- Ru(acac)3 adsorbed on Ru(10-15) precovered with 5.9 Al per nm², 1.69 nm² cell, acac: acetylacetonate: rev-vdW-DF2 longest carbon-oxygen bond length in the adsorbate 1.46 Å, longest carbon-hydrogen bond length in the adsorbate 1.16 Å